Computed values

cubic LaScIr4 (space group F-43m), neutral iridium-on-scandium antisite, 24-site supercell, all Δμ = 0 relative to the elemental phases by DFT-PBEsol => defect formation enthalpy ΔHf 3.94 eV
triclinic Hf2TiVO8 (space group P1), neutral oxygen-site vacancy (next to 2 Hf and 1 V), 36-site supercell, all Δμ = 0 relative to the elemental phases by DFT-PBEsol (remark: doubtful: it relaxed to a cell whose proportions differ from the given one's by over 8%) => defect formation enthalpy ΔHf 5.56 eV
C15 CsBi2, neutral cesium-site vacancy, Cs-rich case, periodic cell with 24 atoms by r²SCAN+D3(BJ) (remark: doubtful: it includes the strain energy of another functional's geometry) => defect formation enthalpy ΔHf 2.22 eV
monoclinic MgZn4S4Se (space group Cm), neutral zinc-site vacancy (site 4 of 4), 30-site supercell, all Δμ = 0 relative to the elemental phases by MACE-MPA-0 (machine-learned potential) => defect formation enthalpy ΔHf 3.76 eV
cubic Li2LaAl (space group Fm-3m), neutral lanthanum-on-aluminum antisite, 32-site supercell, all Δμ = 0 relative to the elemental phases by PET-OMAD-S (machine-learned potential) => defect formation enthalpy ΔHf 1.13 eV
stishovite (SiO2) (space group P4_2/mnm), neutral oxygen-site vacancy, O-rich case, periodic cell with 24 atoms by MACE-MPA-0 (machine-learned potential) => defect formation enthalpy ΔHf 7.53 eV
orthorhombic PdS2 (space group Pbca), neutral palladium-site vacancy, S-rich case, periodic cell with 24 atoms by DFT-PBE (remark: doubtful: it includes the strain energy of another functional's geometry) => defect formation enthalpy ΔHf 0.20 eV
rhombohedral CdSnF6 (space group R-3), neutral tin-on-cadmium antisite, 32-site supercell, all Δμ = 0 relative to the elemental phases by vdW-DF-C09 (remark: doubtful: it includes the strain energy of another functional's geometry) => defect formation enthalpy ΔHf -0.44 eV
trigonal GeSi3C3Sn (space group P3m1), neutral silicon-site vacancy (next to 4 C), 32-site supercell, all Δμ = 0 relative to the elemental phases by DFT-r2SCAN => defect formation enthalpy ΔHf 4.20 eV
trigonal ScGe2SbTe5 (space group P3m1), neutral tellurium-site vacancy (next to 3 Sb), 36-site supercell, all Δμ = 0 relative to the elemental phases by PET-MAD-S 1.6 (machine-learned potential) (remark: doubtful: it includes the strain energy of another functional's geometry) => defect formation enthalpy ΔHf 1.31 eV
monoclinic Mg4ZnO5 (space group C2/m), neutral oxygen-site vacancy (next to 6 Mg), 30-site supercell, all Δμ = 0 relative to the elemental phases by SevenNet-0 (machine-learned potential) => defect formation enthalpy ΔHf 7.40 eV
Ti3VO8 (space group P1), neutral V interstitial, 36-atom cell, from the pure elements by DFT-r2SCAN (remark: doubtful: it includes the strain energy of another functional's geometry) => defect formation enthalpy ΔHf -1.57 eV
ScTiCo4 (space group F-43m), neutral Co vacancy, 24-atom cell, from the pure elements by DFT-PBE (remark: doubtful) => defect formation enthalpy ΔHf 1.90 eV
WMoS4 (space group P-6m2), neutral W vacancy, 24-atom cell, from the pure elements by PBE+D3(BJ) => defect formation enthalpy ΔHf 6.42 eV
TaMo2ReS8 (space group Pmm2), neutral Re interstitial, 24-atom cell, from the pure elements by PET-MAD-S 1.6 (machine-learned potential) (remark: doubtful: it includes the strain energy of another functional's geometry) => defect formation enthalpy ΔHf 4.07 eV
1T-TiSe2, neutral lithium interstitial defect, Se-rich case, periodic cell with 27 atoms by MACE-MPA-0 (machine-learned potential) (remark: doubtful: it includes the strain energy of another functional's geometry) => defect formation enthalpy ΔHf -1.45 eV
rhombohedral GaAl3As3Sb (space group R3m), neutral arsenic-on-gallium antisite, 32-site supercell, all Δμ = 0 relative to the elemental phases by DFT-r2SCAN => defect formation enthalpy ΔHf 1.89 eV
trigonal PtSeTe (space group P3m1), neutral fluorine interstitial defect, 27-site supercell, all Δμ = 0 relative to the elemental phases by DFT (LDA) (remark: doubtful: it includes the strain energy of another functional's geometry) => defect formation enthalpy ΔHf -0.94 eV
hexagonal MoSeTe (space group P6_3mc), neutral selenium interstitial, 24-site supercell, all Δμ = 0 relative to the elemental phases by rev-vdW-DF2 => defect formation enthalpy ΔHf 3.23 eV
Hf2InC MAX phase (space group P63/mmc), neutral C vacancy, 32-atom cell, from the pure elements by MACE-MPA-0 (machine-learned potential) => defect formation enthalpy ΔHf 3.22 eV
Mg2SnGeO6 (space group R3), neutral Ge-on-Mg antisite (site 1 of 2), 40-atom cell, from the pure elements by DFT-PBEsol => defect formation enthalpy ΔHf 4.81 eV
hexagonal TaWMo2Se8 (space group P-6m2), neutral hydrogen interstitial defect, 36-site supercell, all Δμ = 0 relative to the elemental phases by PET-OMat-S (machine-learned potential) (remark: doubtful: it includes the strain energy of another functional's geometry) => defect formation enthalpy ΔHf 0.59 eV
hexagonal NbMoS4 (space group P-6m2), neutral sulfur-on-niobium antisite, +3% biaxial (0001) strain, 24-atom supercell, elemental reference states by rVV10 => defect formation enthalpy ΔHf 4.50 eV
trigonal GeSi8C3 (space group P3m1), neutral silicon-site vacancy (site 8 of 8), 36-site supercell, all Δμ = 0 relative to the elemental phases by DFT-PBE (remark: doubtful: it includes the strain energy of another functional's geometry) => defect formation enthalpy ΔHf -0.61 eV
cubic Zr6AlSn (space group Pm-3), neutral tin-site vacancy, 32-site supercell, all Δμ = 0 relative to the elemental phases by DFT-r2SCAN => defect formation enthalpy ΔHf 4.20 eV
orthorhombic Ge7Si (space group Pmn2_1), neutral silicon-on-germanium antisite (site 5 of 7), Ge-rich case, periodic cell with 32 atoms by DFT-PBEsol (remark: doubtful: the k-mesh, or the interpolation on it, may be too coarse) => defect formation enthalpy ΔHf -0.22 eV
trigonal ZrTiS2Se2 (space group P-3m1), neutral selenium-site vacancy, 24-site supercell, all Δμ = 0 relative to the elemental phases by PBE+D3(BJ) => defect formation enthalpy ΔHf 2.84 eV
cubic Si7C (space group P-43m), neutral silicon-site vacancy (next to 1 C), Si-rich case, periodic cell with 32 atoms by SCAN (remark: doubtful: it includes the strain energy of another functional's geometry) => defect formation enthalpy ΔHf 2.71 eV
InBF4 (space group Pnma), neutral F vacancy (site 1 of 3), 24-atom cell, from the pure elements by DFT-PBE => defect formation enthalpy ΔHf 5.82 eV
monoclinic Ga2In3As5 (space group Cm), neutral arsenic-site vacancy (site 4 of 5), 40-site supercell, all Δμ = 0 relative to the elemental phases by DFT-PBEsol => defect formation enthalpy ΔHf 2.49 eV
trigonal YAgMg (space group P31m), neutral magnesium-site vacancy (9-fold site), 27-site supercell, all Δμ = 0 relative to the elemental phases by r²SCAN+D3(BJ)-ATM (remark: doubtful: it includes the strain energy of another functional's geometry) => defect formation enthalpy ΔHf 0.71 eV
InTe (space group I4/mcm), neutral In vacancy (10-fold site), 32-atom cell, In-rich by DFT-PBE (remark: doubtful: it includes the strain energy of another functional's geometry) => defect formation enthalpy ΔHf 0.07 eV